First-principles data

With Boltzmann equation in r²SCAN+rVV10, we obtain for rubidium barium tin telluride (Rb$_2$BaSnTe$_4$) [P2$_1$/c, No. 14] (temperature: 300) a r2SCAN BTE lattice thermal conductivity at 300 K, averaged over x, y and z of 0.26 W m-1 K-1, a worst-direction phonon thermal conductivity k$_{ph}$ at 300 K (Boltzmann transport, r2SCAN) of 0.24 W m-1 K-1, a ratio of κ$_L$ in the most conductive direction to that in the least conductive at 300 K (Boltzmann transport, r²SCAN) of 1.28, a r2SCAN+vdW average phonon linewidth-to-frequency ratio at 300 K of 5.7 % and a proportion of κ$_{lat}$ due to interband phonon tunnelling at 300 K (r2SCAN with vdW interactions) of 52 %.
Calculations on AgAuAs$_2$Te$_2$ [Cc, No. 9] (temperature: 300) with Boltzmann equation in r²SCAN+rVV10 yield a r2SCAN BTE lattice thermal conductivity at 300 K, averaged over x, y and z of 1.84 W m-1 K-1, a worst-direction phonon thermal conductivity k$_{ph}$ at 300 K (Boltzmann transport, r2SCAN) of 1.21 W m-1 K-1, a ratio of κ$_L$ in the most conductive direction to that in the least conductive at 300 K (Boltzmann transport, r²SCAN) of 1.95, a mean relative phonon linewidth at 300 K (BTE, r2SCAN) of 1.60 % and a coherence fraction κ$_C$/(κ$_P$ + κ$_C$) at 300 K from r2SCAN BTE calculations of 3.54 %.